| Formula | Symmetry | System | Theory | Remark | Result |
|---|---|---|---|---|---|
| La2ScGe2 | #127 | neutral La(i), 30 atoms per supercell, pure elements as reference | r2SCAN+SOC | - | E_form 3.43 eV |
| NiPt3Ag2Cu2Al8 | #42 | - | PET-OMat-S (machine-learned potential) | - | bulk modulus B 119 GPa |
| Sr3PdAl3Ge2 | P-62m | - | DFT (LDA) | - | DOS near EF (about ±0.4 eV) 0.414 states/eV per atom |
| FeCo2Ni2 | #166 | (10-11) facet, 8.5 Å thick | DFT-r2SCAN | - | γ_surf 2.55 J/m2 |
| TiCu3S4 | #215 | neutral Cu(i), supercell of 32 atoms | DFT-PBEsol | - | DOS near EF (about ±0.4 eV) 0.648 states/eV per atom |
| Tl4InBr5 | #87 | (110) facet, 22.0 Å thick | HISS+SOC | - | calculated band gap 2.67 eV |
| Hg2SiS4 | #121 | (101) facet, 10.1 Å thick | DFT-HSE06 | - | electron affinity χ 4.14 eV |
| SrLa5Au6 | C2/m | Ag substituting for Au (next to 6 Au, 6 La and 2 Sr), 1 in 18 | DFT-HSE06 | - | DOS near EF (about ±0.4 eV) 0.624 states/eV per atom |
| Hf3ZrCo4Ni4Zn4 | P-43m | - | DFT-r2SCAN | - | E_f -0.28 eV per atom |
| TiFe2Al | Fm-3m | (110) surface, 4.1 Å film | DFT-PBEsol | doubtful | work function 4.27 eV |
| PtAuAg2 | Pmm2 | (110) surface, 6.9 Å film | EAM (force field) | - | γ_surf 1.20 J/m2 |
| CuAl7 | #1 | - | TM | - | DOS near EF (about ±0.4 eV) 0.356 states/eV per atom |